At the r²SCAN level, F at the coincidence interface of Rh(111) with Ti-terminated TiN(111) (one solute atom per 1.00 nm², matched at 16:13 surface cells, rotated by 13.9°, TiN strained by -0.4% and -0.4%) (remark: not checked against measurements; an idealized interface, with no sites tried inside the TiN; the conductor would break within itself first) shows a free-surface segregation energy from a substitutional site in bulk Rh (negative if bound) (solute on the TiN fracture surface) of -6.43 eV. According to r²SCAN, S solute at the Σ7(321)[-111] STGB of fcc Rh (Γ = 1/0.81 atoms/nm²) (remark: not checked against measurements; a lower, rearranged form isn't counted; the host has moments that may be an artifact) has a free-surface segregation energy from a substitutional site in bulk Rh (negative if bound) (solute at its most stable site on either fracture surface) of -3.52 eV.